DFT results

* CsRbOsO2F4 (Cm), -1.5% biaxial strain in the (001) plane: r²SCAN first-shell Cs bond distance (max.) 3.376 Å, strain component in the direction normal to (001) 1.606 %
* γ-cesium lead iodide, -0.5% biaxial strain in the (001) plane: HSE first-shell Cs bond distance (max.) 4.398 Å, strain component in the direction normal to (001) 0.399 %
* Cs2SnBrCl3I2 (Fmm2), +1% biaxial strain in the (100) plane: r²SCAN first-shell Cs bond distance (max.) 4.067 Å, strain component in the direction normal to (100) -1.315 %
* ordered Cs0.5K0.5SbS0.5Se1.5 (P1), -1.5% biaxial strain in the (001) plane: r²SCAN first-shell Cs bond distance (max.) 3.707 Å, strain component in the direction normal to (001) 0.646 %